{"compound": "monolayer CuSbP2S6 with a CuInP2S6-type structure", "system": "in a form with the mobile ion in the middle plane, moved towards the other metal, on the polar form's lattice", "method": "r2SCAN meta-GGA", "remark": "not checked against measurements", "relative energy with respect to the polar structure [meV per 10-atom cell]": 194.36}
{"compound": "monolayer CuLaP2S6 with a CuInP2S6-type structure", "system": "in a form with the mobile ion in the middle plane, moved towards the other metal, on the polar form's lattice", "method": "r2SCAN+rVV10", "remark": "not checked against measurements", "relative energy with respect to the polar structure [meV per 10-atom cell]": 251.51}
{"compound": "a CuInP2S6-type monolayer of AgScP2S6", "system": "in a form with no polar shift, on its own relaxed lattice", "method": "r2SCAN+rVV10", "remark": "not checked against measurements; it has no polar well", "relative energy with respect to the polar structure [meV per 10-atom cell]": -0.01}
{"compound": "monolayer CuScP2Se6 with a CuInP2S6-type structure", "system": "in a form with the mobile ion in the middle plane, moved towards the other metal, on the polar form's lattice", "method": "DFT (PBEsol)", "remark": "not checked against measurements", "relative energy with respect to the polar structure [meV per 10-atom cell]": -85.91}
{"compound": "monolayer AgLaP2Se6 with a CuInP2S6-type structure", "system": "lowest-energy structure from a 1×2 supercell search, polar-phase lattice, space group P1", "method": "r2SCAN+rVV10", "remark": "not checked against measurements; only roughly relaxed, and may have returned to the polar or another known form", "relative energy with respect to the polar structure [meV per 10-atom cell]": -71, "magnitude of the potential step across it [V]": 0.14, "thickness between the outermost atomic planes [Å]": 4.17}